Within RPBE, boundary diffusion of Ag in hcp Ru along the (10-12)[1-210] symmetric tilt boundary (remark: the same calculation in r2SCAN missed its lab check) is found to have an energy penalty for substitutional occupancy by Ag relative to its most stable state there of 0.00 eV and an excess energy of the Ag_Ru–V_Ru defect complex over the most favorable Ag state there of 0.98 eV.